Crystal & Space group & Method & Remark & Mixing energy relative to SnO2 and ZrO2 in the P42/nmc structure [meV atom⁻¹] \\
\hline
O8 Sn1 Zr3 & I-42m, no. 121 & rigid-ion Morse (force field) & doubtful: the reference from which the result counts may be unsound & 20.48 \\